Computed values

r2SCAN+rVV10 gives the band of the C-C stretch of CH bonded to two C and Ru (mixed with the bend of CH bonded to two C and Ru; the lower in wavenumber of 2 such; 2 modes per cell) at the reacting site after the step O-H* + Ru(EtCp)2 → O-Ru(EtCp)* + EtCpH on (0001)-oriented α-Al2O3 with a hydroxylated surface (15.3 bridging OH sites/nm²) (cell area 1.4 nm²) (remark: the product may have lower forms) a mean length of the bonds involved in the stretch of 1.438 Å, a Cartesian IFC between the bonded atoms in the bond direction of 26.8 eV/Å² and a fraction of the band's vibrational character from the assigned motion of 52 %.